DFT results

Within r2SCAN meta-GGA, Ag3AsS4 in Pmn21 is found to have a B/G of 3.84, a longitudinal wave speed c<sub>L</sub> of 3.60 km/s, a transverse acoustic velocity of 1.58 km/s, an average sound velocity of 1.79 km/s, a Debye characteristic temperature of 188 K and a minimum lattice contribution to the thermal conductivity of 0.47 W m⁻¹ K⁻¹.